Relaxed structures from a DFT study of Mg on Si's site at the perfect screw dislocation in SiC (F-43m)

They can include metastable forms and reference structures, such as a clean host or a free molecule. Learned potentials proposed many of the starting structures, and made any amorphous part.

The defect in the dipole's cell (C288MgSi287, charge +1, net moment 1 μB), relaxed in r2SCAN:
576
Lattice="16.3671 -15.1168 1.5399 15.8743 15.1168 -1.5401 0 0 12.3218" pbc="T T T"
Si 23.152 7.871 -0.739
C 10.639 7.19 -0.576
C 21.359 7.273 -0.58
Si 10.641 5.305 -0.524
Si 12.422 7.827 -0.466
Si 19.551 10.426 -0.453
C 14.235 4.708 -0.383
C 19.58 4.759 -0.429
Si 16.008 5.357 -0.374
C 16 7.244 -0.407
Si 17.778 7.891 -0.433
C 12.42 9.713 -0.436
C 17.77 9.779 -0.391
Si 14.195 10.362 -0.361
Si 14.261 2.821 -0.274
C 14.176 12.249 -0.243
Si 15.94 12.909 -0.213
C 10.921 -0.392 0.046
Si 31.338 0.304 0.034
C 15.88 14.795 -0.016
Si 4.424 0.369 0.071
Si 10.875 -2.28 0.294
Si 21.488 -2.192 0.317
C 4.375 2.25 0.298
Si 27.689 2.78 0.335
C 25.904 2.11 0.429
C 9.126 -2.991 0.524
Si 6.148 2.871 0.501
C 23.387 -5.369 0.628
Si 9.093 -4.818 0.604
C 6.143 4.758 0.576
Si 24.062 5.344 0.705
C 24.064 7.228 0.747
C 7.283 -5.364 0.847
C 25.222 -2.95 0.767
Si 7.937 5.344 0.806
C 7.942 7.236 0.755
Si 25.182 -4.801 0.857
C 22.262 4.772 0.934
Si 9.735 7.836 0.919
Si 22.25 2.912 1.004
Si 20.461 7.908 0.996
C 20.46 9.797 1.042
Si 5.422 -2.135 1.149
C 8.27 -0.461 1.12
C 9.804 2.146 1.07
C 11.552 4.686 1.061
Si 13.33 5.327 1.131
Si 18.682 5.384 1.118
C 13.322 7.214 1.093
C 18.679 7.27 1.091
Si 15.1 7.86 1.133
Si 11.522 10.343 1.089
C 3.65 -2.799 1.208
Si 26.933 -2.278 1.24
C 20.493 2.246 1.223
Si 11.575 2.797 1.174
C 16.909 4.736 1.176
C 15.091 9.747 1.172
Si 16.866 10.397 1.175
C 15.164 2.193 1.304
Si 16.928 2.849 1.283
C 16.839 12.284 1.291
C 26.798 -0.398 1.506
C 18.75 -0.297 1.534
Si 9.947 0.267 1.459
Si 15.222 0.306 1.507
Si 20.478 0.358 1.459
C 13.471 -0.351 1.553
C 5.318 -0.255 1.579
Si 1.755 0.34 1.556
Si 28.648 0.27 1.574
Si 13.514 -2.237 1.742
C 15.408 -12.927 1.757
Si 17.177 -12.269 1.776
C 11.752 -2.889 1.85
C 17.072 -2.837 1.755
Si 18.834 -2.185 1.758
C 28.596 2.154 1.825
Si 3.479 2.878 1.84
C 17.152 -10.384 1.879
Si 13.576 -9.796 1.92
Si 18.929 -9.738 1.936
Si 15.343 -7.26 1.916
C 15.33 -5.374 1.877
Si 17.104 -4.725 1.87
C 22.325 -2.838 1.89
C 11.791 -10.446 1.99
C 13.564 -7.909 1.956
C 18.918 -7.854 1.958
Si 20.699 -7.217 2.049
C 20.683 -5.337 1.99
Si 11.762 -4.773 1.957
Si 8.18 -2.248 2.01
Si 9.983 -7.287 2.126
C 9.983 -5.409 2.124
Si 22.47 -4.691 2.083
Si 6.998 0.448 2.106
C 7.054 2.312 2.093
Si 24.991 2.8 2.101
C 24.98 4.689 2.176
Si 23.155 7.88 2.34
C 26.105 -5.394 2.447
Si 6.376 -4.694 2.45
C 8.858 4.704 2.42
C 6.385 -2.794 2.543
Mg 24.261 -2.134 2.458
C 23.191 2.296 2.504
Si 8.859 2.809 2.489
Si 21.36 5.393 2.512
C 10.637 7.214 2.503
C 21.363 7.274 2.501
Si 23.094 0.42 2.602
Si 10.644 5.321 2.555
Si 12.421 7.839 2.614
Si 17.777 7.889 2.647
C 12.415 9.728 2.646
Si 19.549 10.421 2.627
C 27.885 -2.886 2.747
C 14.232 4.703 2.697
C 19.583 4.759 2.65
Si 16.007 5.354 2.706
C 15.999 7.241 2.673
C 17.769 9.776 2.689
Si 14.192 10.37 2.721
Si 2.731 -2.175 2.813
C 12.481 2.16 2.777
C 17.831 2.224 2.844
Si 14.254 2.815 2.807
Si 19.593 2.877 2.76
C 14.171 12.259 2.839
Si 29.649 -2.238 2.853
Si 15.937 12.913 2.869
C 21.42 -0.264 3.036
Si 12.532 0.279 3.042
Si 17.87 0.337 3.041
C 10.73 -0.375 3.131
C 2.632 -0.291 3.063
C 16.126 -0.323 3.074
C 29.595 -0.35 3.056
Si 31.353 0.309 3.092
Si 4.367 0.362 3.143
C 15.871 14.8 3.068
Si 26.128 0.3 3.202
C 18.078 -12.89 3.293
Si 14.505 -12.304 3.331
C 14.416 -2.867 3.297
Si 16.177 -2.209 3.263
C 14.476 -10.416 3.437
Si 16.256 -9.763 3.428
C 18.01 -5.341 3.437
Si 14.436 -4.752 3.41
C 19.756 -2.806 3.366
Si 10.832 -2.251 3.374
Si 21.533 -2.15 3.378
C 4.374 2.253 3.378
Si 27.722 2.81 3.434
C 19.831 -10.354 3.484
C 16.243 -7.876 3.457
Si 12.67 -7.285 3.514
Si 18.023 -7.229 3.482
C 12.663 -5.402 3.482
Si 19.791 -4.698 3.488
C 25.938 2.179 3.541
Si 10.896 -9.807 3.576
Si 21.612 -9.718 3.62
C 10.888 -7.927 3.621
C 21.612 -7.833 3.623
C 9.044 -2.82 3.6
Si 6.138 2.929 3.59
C 23.409 -5.316 3.706
Si 9.064 -4.742 3.681
C 6.141 4.791 3.662
Si 23.403 -7.219 3.772
C 24.418 -0.118 3.825
Si 24.059 5.344 3.786
C 24.062 7.229 3.823
C 7.943 7.251 3.834
C 7.279 -5.346 3.927
Si 25.22 -4.743 3.949
Si 7.941 5.358 3.885
C 22.266 4.752 4.015
Si 9.735 7.848 4.007
C 25.345 -2.91 4.137
Si 22.263 2.873 4.114
C 11.546 4.677 4.139
Si 20.457 7.906 4.074
C 20.453 9.79 4.123
Si 5.423 -2.156 4.226
C 9.785 2.12 4.171
Si 13.328 5.323 4.21
Si 18.681 5.383 4.197
C 13.321 7.213 4.17
C 18.677 7.268 4.17
Si 15.1 7.86 4.212
Si 11.522 10.35 4.183
C 3.65 -2.809 4.286
Si 27.041 -2.26 4.326
C 20.496 2.245 4.303
Si 11.565 2.782 4.259
C 16.908 4.735 4.255
C 15.092 9.748 4.251
Si 16.868 10.399 4.255
C 15.164 2.193 4.381
Si 16.928 2.849 4.361
C 16.843 12.287 4.37
Si 20.53 0.367 4.542
C 13.47 -0.355 4.6
C 27.076 -0.367 4.608
C 5.26 -0.289 4.635
C 18.777 -0.289 4.613
Si 1.755 0.342 4.646
Si 15.218 0.305 4.568
Si 6.979 0.421 4.621
Si 9.9 0.243 4.717
Si 28.77 0.295 4.661
C 15.415 -12.921 4.834
C 17.083 -2.831 4.839
Si 13.511 -2.24 4.81
Si 17.183 -12.265 4.853
C 11.748 -2.895 4.906
Si 18.849 -2.173 4.851
C 28.637 2.176 4.908
Si 3.479 2.878 4.924
C 17.158 -10.378 4.958
Si 13.586 -9.784 5.005
Si 18.936 -9.731 5.016
C 13.569 -7.9 5.039
C 18.928 -7.844 5.038
Si 15.349 -7.254 4.999
C 15.336 -5.368 4.96
Si 11.76 -4.777 5.025
Si 17.111 -4.719 4.953
C 11.802 -10.425 5.077
Si 20.712 -7.206 5.129
C 20.707 -5.313 5.074
C 22.511 -2.782 5.067
Si 9.982 -7.287 5.188
C 9.98 -5.409 5.172
Si 22.498 -4.689 5.186
C 7.043 2.244 5.15
Si 24.959 2.822 5.215
Si 8.172 -2.299 5.267
C 24.407 -0.375 5.28
C 24.971 4.703 5.261
Si 23.152 7.874 5.421
Si 6.366 -4.708 5.538
Si 24.324 -2.27 5.48
C 8.849 4.697 5.496
C 26.104 -5.379 5.555
C 6.366 -2.821 5.645
C 8.262 -0.469 5.606
C 23.16 2.258 5.629
Si 8.839 2.801 5.565
Si 10.642 5.31 5.631
Si 21.356 5.399 5.585
C 10.64 7.197 5.577
C 21.36 7.275 5.577
C 19.581 4.759 5.729
Si 12.423 7.832 5.693
Si 17.779 7.892 5.727
C 12.422 9.718 5.726
Si 19.55 10.426 5.707
Si 19.59 2.877 5.837
C 14.236 4.708 5.776
Si 16.009 5.357 5.785
C 16.001 7.244 5.753
C 17.77 9.78 5.77
Si 14.197 10.366 5.802
C 27.905 -2.882 5.869
Si 2.736 -2.169 5.893
C 12.499 2.163 5.857
C 17.827 2.224 5.922
Si 14.261 2.821 5.885
C 14.185 12.252 5.926
Si 29.659 -2.233 5.956
Si 15.945 12.911 5.952
C 2.662 -0.285 6.147
C 21.373 -0.285 6.134
Si 12.615 0.279 6.118
Si 17.862 0.338 6.112
Si 26.081 0.268 6.117
C 15.887 14.797 6.149
C 10.921 -0.392 6.206
C 16.109 -0.32 6.15
C 29.611 -0.346 6.174
Si 31.359 0.312 6.195
Si 4.425 0.37 6.231
Si 23.062 0.46 6.225
Si 16.171 -2.206 6.341
C 18.078 -12.888 6.375
Si 14.526 -12.286 6.414
C 14.407 -2.861 6.376
C 19.773 -2.806 6.45
C 14.489 -10.404 6.517
Si 16.264 -9.756 6.508
C 16.25 -7.871 6.537
C 18.017 -5.338 6.517
Si 14.432 -4.747 6.489
Si 10.874 -2.28 6.454
Si 21.545 -2.154 6.501
C 4.375 2.25 6.458
Si 27.704 2.797 6.503
C 19.831 -10.352 6.566
Si 12.667 -7.277 6.595
Si 18.029 -7.225 6.562
C 12.656 -5.393 6.563
Si 19.797 -4.695 6.573
C 25.917 2.132 6.601
Si 10.891 -9.795 6.66
Si 21.61 -9.714 6.711
C 10.881 -7.909 6.702
C 21.611 -7.829 6.709
C 9.126 -2.99 6.684
Si 6.148 2.87 6.66
C 6.143 4.757 6.736
C 23.402 -5.329 6.802
Si 9.093 -4.817 6.764
Si 23.403 -7.228 6.861
Si 24.061 5.358 6.871
C 7.942 7.232 6.915
C 24.064 7.238 6.909
C 7.283 -5.362 7.007
Si 25.187 -4.728 7.05
Si 7.937 5.342 6.965
C 25.168 -2.789 7.147
C 22.257 4.797 7.097
Si 9.736 7.828 7.072
C 9.804 2.145 7.229
Si 22.248 2.945 7.184
C 11.552 4.683 7.217
Si 20.462 7.909 7.156
C 20.46 9.798 7.202
Si 5.421 -2.136 7.31
C 8.269 -0.461 7.281
Si 11.575 2.795 7.331
C 16.909 4.736 7.336
Si 13.33 5.325 7.29
Si 18.682 5.385 7.278
C 13.323 7.213 7.251
C 18.679 7.27 7.251
Si 15.1 7.859 7.294
C 15.091 9.746 7.334
Si 11.52 10.341 7.251
Si 16.866 10.396 7.337
C 3.649 -2.799 7.369
Si 26.969 -2.248 7.392
C 20.491 2.255 7.385
Si 16.928 2.85 7.443
C 15.164 2.194 7.464
C 16.838 12.283 7.457
Si 9.946 0.267 7.619
Si 20.472 0.363 7.625
C 13.471 -0.351 7.713
C 26.879 -0.37 7.67
C 5.316 -0.256 7.74
C 18.744 -0.292 7.694
Si 1.758 0.34 7.719
Si 15.221 0.308 7.667
Si 28.679 0.286 7.736
C 15.42 -12.918 7.919
Si 17.186 -12.263 7.937
C 17.079 -2.833 7.914
Si 13.513 -2.236 7.901
Si 18.843 -2.178 7.926
C 17.159 -10.377 8.04
C 15.334 -5.37 8.037
Si 17.109 -4.72 8.031
C 11.751 -2.888 8.009
C 28.61 2.167 7.986
Si 3.478 2.875 8.002
Si 13.582 -9.788 8.082
Si 18.935 -9.731 8.098
C 13.568 -7.903 8.117
C 18.927 -7.844 8.12
Si 15.348 -7.255 8.077
Si 11.762 -4.771 8.117
C 11.797 -10.434 8.152
Si 20.709 -7.206 8.213
C 20.704 -5.314 8.159
C 22.498 -2.783 8.179
Si 8.18 -2.248 8.171
Si 9.984 -7.281 8.288
C 9.984 -5.405 8.284
Si 22.494 -4.692 8.281
Si 6.997 0.445 8.266
C 7.052 2.308 8.253
Si 24.981 2.816 8.284
C 24.98 4.7 8.336
Si 23.154 7.884 8.503
C 26.107 -5.405 8.604
Si 6.376 -4.694 8.611
Si 8.858 2.804 8.648
C 8.857 4.695 8.579
C 6.385 -2.793 8.704
Si 24.29 -2.244 8.72
Si 23.098 0.464 8.687
C 23.172 2.325 8.682
Si 10.645 5.309 8.711
Si 21.357 5.403 8.677
C 10.639 7.195 8.655
C 21.361 7.281 8.665
C 19.581 4.764 8.812
C 15.999 7.24 8.834
Si 12.42 7.831 8.773
Si 17.777 7.888 8.808
C 12.413 9.719 8.804
C 17.77 9.775 8.85
Si 19.549 10.419 8.788
C 27.88 -2.89 8.912
C 12.48 2.16 8.937
Si 19.589 2.882 8.92
C 14.231 4.702 8.857
Si 16.006 5.353 8.866
Si 14.189 10.365 8.883
Si 2.73 -2.176 8.977
Si 29.644 -2.238 9.018
C 17.828 2.227 9.005
Si 14.253 2.814 8.967
C 14.16 12.253 9.004
Si 15.931 12.91 9.034
C 29.599 -0.351 9.221
C 2.63 -0.294 9.227
C 16.123 -0.321 9.235
C 21.426 -0.253 9.189
Si 12.531 0.279 9.202
Si 17.866 0.34 9.201
C 15.864 14.795 9.234
C 10.729 -0.375 9.291
Si 26.072 0.271 9.322
Si 31.352 0.308 9.257
Si 4.366 0.359 9.306
Si 16.171 -2.209 9.419
C 18.08 -12.89 9.455
Si 14.512 -12.296 9.492
C 14.412 -2.866 9.455
C 19.756 -2.8 9.526
Si 10.832 -2.251 9.534
C 4.371 2.249 9.54
C 14.481 -10.41 9.597
C 19.829 -10.358 9.645
Si 16.259 -9.76 9.589
C 16.245 -7.874 9.618
Si 18.024 -7.227 9.643
C 12.663 -5.4 9.642
C 18.011 -5.339 9.597
Si 14.435 -4.751 9.569
Si 21.526 -2.144 9.579
C 24.387 -0.457 9.631
Si 27.703 2.8 9.589
Si 10.896 -9.802 9.739
Si 12.67 -7.283 9.675
Si 19.788 -4.694 9.652
C 25.928 2.146 9.697
Si 21.608 -9.728 9.781
C 10.889 -7.923 9.782
C 21.605 -7.847 9.785
Si 9.064 -4.741 9.842
C 9.044 -2.819 9.761
Si 6.136 2.921 9.752
C 6.136 4.78 9.824
Si 23.396 -7.252 9.939
C 23.4 -5.366 9.88
Si 24.057 5.345 9.947
Si 7.939 5.339 10.048
C 7.94 7.222 9.997
C 24.062 7.23 9.985
C 7.279 -5.343 10.089
Si 25.211 -4.829 10.12
C 25.242 -2.996 10.178
C 22.262 4.76 10.184
Si 9.737 7.804 10.165
Si 20.457 7.907 10.239
C 9.784 2.117 10.333
Si 22.259 2.881 10.263
C 11.545 4.674 10.301
C 13.32 7.21 10.331
C 18.677 7.268 10.333
C 20.453 9.791 10.286
Si 11.512 10.323 10.341
C 3.651 -2.811 10.448
Si 5.424 -2.158 10.388
Si 11.564 2.781 10.421
C 16.907 4.736 10.417
Si 13.327 5.321 10.371
Si 18.68 5.384 10.36
Si 15.1 7.858 10.373
C 15.092 9.745 10.411
Si 16.868 10.397 10.415
Si 26.987 -2.289 10.461
C 15.163 2.193 10.542
C 20.492 2.253 10.465
Si 16.926 2.85 10.523
C 16.841 12.285 10.531
C 27.036 -0.398 10.736
Si 15.217 0.306 10.73
Si 20.53 0.375 10.69
C 13.469 -0.354 10.762
C 5.26 -0.291 10.797
C 18.776 -0.288 10.772
Si 1.75 0.338 10.81
Si 28.735 0.276 10.811
Si 6.979 0.418 10.783
Si 9.9 0.242 10.878
C 15.413 -12.923 10.996
Si 17.181 -12.268 11.015
C 17.066 -2.833 10.992
Si 13.509 -2.24 10.97
Si 18.826 -2.178 10.999
C 17.155 -10.383 11.119
C 15.33 -5.371 11.119
Si 17.103 -4.721 11.111
C 11.747 -2.895 11.067
C 28.62 2.16 11.064
Si 3.474 2.873 11.085
C 11.799 -10.432 11.236
Si 13.58 -9.788 11.164
Si 18.93 -9.738 11.178
C 13.567 -7.903 11.199
C 18.92 -7.853 11.2
Si 15.345 -7.257 11.159
C 20.689 -5.334 11.234
Si 11.76 -4.777 11.186
C 22.458 -2.827 11.215
Si 9.982 -7.287 11.349
Si 20.701 -7.222 11.291
C 9.98 -5.409 11.334
Si 22.474 -4.722 11.345
C 24.375 -0.488 11.311
C 7.042 2.241 11.313
Si 24.966 2.799 11.35
Si 8.173 -2.3 11.429
C 24.968 4.689 11.416
Si 24.264 -2.332 11.585
C 26.11 -5.447 11.697
Si 6.366 -4.708 11.7
Si 8.839 2.798 11.729
C 8.848 4.691 11.661
Si 21.356 5.397 11.748
C 6.367 -2.821 11.807
C 8.263 -0.47 11.768
C 23.164 2.23 11.771
C 27.859 -2.907 12.009
C 12.498 2.164 12.02
Si 19.588 2.877 11.998
Si 2.735 -2.171 12.054
Si 29.632 -2.244 12.114
C 17.826 2.224 12.085
Si 26.007 0.233 12.218
Si 23.083 0.41 12.243
C 29.578 -0.359 12.333
C 2.661 -0.287 12.309
C 16.11 -0.321 12.312
C 21.38 -0.297 12.297
Si 12.615 0.279 12.28
Si 17.864 0.337 12.273
C 18.073 -12.893 12.537
C 14.403 -2.863 12.537
Si 16.166 -2.208 12.5
Si 14.512 -12.297 12.572
C 19.72 -2.817 12.581
C 14.481 -10.413 12.678
C 19.825 -10.36 12.727
Si 16.257 -9.763 12.669
C 16.242 -7.878 12.698
Si 18.019 -7.234 12.723
C 12.654 -5.396 12.724
C 18.001 -5.348 12.676
Si 14.43 -4.75 12.65
Si 19.776 -4.706 12.727
Si 10.888 -9.804 12.818
Si 12.664 -7.282 12.756
Si 21.604 -9.725 12.871
C 10.879 -7.915 12.862
C 21.601 -7.846 12.869
Si 23.393 -7.253 13.018
